Simulation summary

Within r2SCAN+rVV10, a freestanding (101)-oriented HfO<sub>2</sub> thin film 8 cation layers thick, cut from the ferroelectric orthorhombic Pca2_1 phase (polar axis along c, under +3% biaxial strain, clean surfaces) (remark: this method missed its lab check; it may have no barrier to the lower form; only metastable) is found to have an interlayer relaxation between cation layers 1 and 2 relative to the bulk (numbered from the positive polar surface) of -30.4 %, an interlayer relaxation between cation layers 2 and 3 relative to the bulk (numbered from the positive polar surface) of 16.8 %, an interlayer relaxation between cation layers 3 and 4 relative to the bulk (numbered from the positive polar surface) of -8.2 %, an interlayer relaxation between cation layers 4 and 5 relative to the bulk (numbered from the positive polar surface) of 1.4 %, an interlayer relaxation between cation layers 5 and 6 relative to the bulk (numbered from the positive polar surface) of 1.2 % and an interlayer relaxation between cation layers 6 and 7 relative to the bulk (numbered from the positive polar surface) of -1.7 %. Within r2SCAN+rVV10, an antipolar o-ZrO<sub>2</sub> (001) film (Pbca, freestanding, 8 cation layers thick) (indices based on a 10.1 × 5.3 × 5.1 Å unit cell, bare surfaces) (remark: this method missed its lab check) is found to have a percentage change from bulk in the separation of cation layers 1 and 2 (labelled from the surface inwards, mean of upper and lower faces) of -1.5 %, a percentage change from bulk in the separation of cation layers 2 and 3 (labelled from the surface inwards, mean of upper and lower faces) of 0.0 %, a percentage change from bulk in the separation of cation layers 3 and 4 (labelled from the surface inwards, mean of upper and lower faces) of -0.1 % and a percentage change from bulk in the separation of cation layers 4 and 5 (labelled from the surface inwards, mean of upper and lower faces) of -0.1 %. Within r2SCAN+rVV10, a freestanding (110)-oriented Hf<sub>0.5</sub>Zr<sub>0.5</sub>O<sub>2</sub> thin film 8 cation layers thick, cut from the ferroelectric orthorhombic Pca2_1 phase (polar c axis, alternating Hf and Zr planes, under +3% biaxial strain, clean surfaces) (remark: this method missed its lab check) is found to have a percentage change from bulk in the separation of cation layers 1 and 2 (labelled from the surface inwards, mean of upper and lower faces) of -20.7 %, a percentage change from bulk in the separation of cation layers 2 and 3 (labelled from the surface inwards, mean of upper and lower faces) of 9.6 %, a percentage change from bulk in the separation of cation layers 3 and 4 (labelled from the surface inwards, mean of upper and lower faces) of -7.3 % and a percentage change from bulk in the separation of cation layers 4 and 5 (labelled from the surface inwards, mean of upper and lower faces) of 4.5 %.